a-SiO2 surface at a coverage of 4.1 OH/nm², band of the Si-O stretch of O bonded to Hf and Si (the lower in wavenumber of 2 such; one mode per cell) at the reacting site after the step O-H* + O-Hf(OH)3* → (O)2Hf(OH)2* + H2O (earlier: HfCl4 binds at O-H and loses Cl as HCl, then H2O replaces the grafted group's Cl with OH, releasing HCl (three times)), A_cell = 1.5 nm²
functional: PBEsol
remark: such values missed their lab check in r2SCAN+rVV10; one small patch, and a learned potential made the glass; the product may have lower forms
harmonic wavenumber: 965 cm-1